Q: What does DFT-HSE06 give for ordered Zr0.25Ti0.75O2 [C222]?
A: The calculated smallest direct gap is 3.741 eV.

Q: What does DFT (LDA) give for TiSiC2 [P63mc]?
A: The calculated smallest direct gap is 0.975 eV.